Simulation summary

Crystal & Functional & Remark & Result \\
\hline
SnSe₂/Mo₀.₇₅W₀.₂₅Se₂ heterobilayer & r2SCAN+rVV10 with HSE06 band edges & this method failed a lab check: barrier for holes & ΔE_v (Mo₀.₇₅W₀.₂₅Se₂ relative to SnSe₂) 0.959 eV \\
HfS₂/PdSe₂ heterobilayer & r2SCAN+rVV10 with HSE06 band edges & this method failed a lab check: barrier for holes & ΔE_v (PdSe₂ relative to HfS₂) 0.835 eV \\